Calculated properties

crystal & space group & system & method & remark & result \\
\hline
hexagonal La$_2$O$_3$ & - & hydrogen interstitial adjacent to oxygen-site nitrogen (H$_\text{i}$–N$_\text{O}$) & r2SCAN & - & transition level ε(0/2−) measured from the VBM 3.34 eV \\
β-Cs$_2$I$_4$O$_{11}$ & - & cesium-site sodium (Na$_\text{Cs}$), Wyck. 4e, frac. coords [0.12, 0.25, 0.06] & HSE06 & - & transition level ε(4+/0) measured from the VBM 1.06 eV; transition level ε(4+/0) measured down from the CBM 3.27 eV; transition level ε(0/2−) measured from the VBM 2.90 eV; transition level ε(0/2−) measured down from the CBM 1.43 eV \\
Ag$_2$SiTe$_3$ & Cc & silicon vacancy (V$_\text{Si}$) & HSE06 & further charges may be stable & transition level ε(0/2−) measured from the VBM 0.56 eV; transition level ε(0/2−) measured down from the CBM 0.55 eV \\
K2NiF4-type Ca$_2$SiO$_4$ & I4/mmm & silicon vacancy (V$_\text{Si}$) & HSE06 & - & acceptor ionization energy (0/−) 1.41 eV; transition level ε(0/−) measured down from the CBM 4.72 eV; transition level ε(3−/4−) measured from the VBM 2.04 eV; transition level ε(3−/4−) measured down from the CBM 4.09 eV \\
Mg2SnSiAs4 & I-4 & Al on Sn's site & HSE06 & - & acceptor ionization energy (0/−) 0.04 eV; transition level ε(0/−) measured down from the CBM 1.85 eV \\
La3Mo4O16F & P-1 & O vacancy, site 2i at 0.45 0.83 0.0 & r2SCAN with HSE06 band edges & further charges may be stable & transition level ε(2+/+) measured from the VBM 3.40 eV; transition level ε(2+/+) measured down from the CBM 1.69 eV; transition level ε(+/0) measured from the VBM 3.59 eV; donor ionization energy (+/0) 1.50 eV \\
Ag$_3$PS$_4$ & Pmn2$_1$ & sulfur-site oxygen (O$_\text{S}$), site 2a: 0 0.81 0.16 & HSE06 & - & transition level ε(0/2−) measured from the VBM 1.99 eV; transition level ε(0/2−) measured down from the CBM 0.25 eV \\
KBaYSi$_2$O$_7$ & P2$_1$/c & silicon-site aluminum (Al$_\text{Si}$), Wyck. 4e, frac. coords [0.33, 0.73, 0.38] & DD-RSH-CAM & - & transition level ε(+/0) measured from the VBM 2.05 eV; donor ionization energy (+/0) 6.59 eV; acceptor ionization energy (0/−) 2.58 eV; transition level ε(0/−) measured down from the CBM 6.05 eV \\
HfZr$_3$O$_8$ & P1 & zirconium vacancy (V$_\text{Zr}$), site 1a: 0.0 0.5 0.56 & r2SCAN with HSE06 band edges & - & transition level ε(2−/4−) measured from the VBM 1.78 eV; transition level ε(2−/4−) measured down from the CBM 3.76 eV \\
sulvanite Cu$_3$NbTe$_4$ & - & copper-site magnesium (Mg$_\text{Cu}$) & HSE06 & further charges may be stable & transition level ε(+/0) measured from the VBM 1.02 eV; donor ionization energy (+/0) 0.50 eV \\
HfO2 & Pca21 & Ti on Hf's site next to interstitial H & PBE0 & some electrons of Ti_Hf–H_i(-6) may be the host's own; Ti_Hf–H_i(-6) may not be converged & transition level ε(3−/6−) measured from the VBM 6.31 eV \\
BaMg$_5$Bi$_4$ & P$\bar{3}$m1 & barium-site lanthanum (La$_\text{Ba}$) & r2SCAN+rVV10 with HSE06 band edges & - & transition level ε(+/0) measured from the VBM 0.58 eV; donor ionization energy (+/0) 0.01 eV \\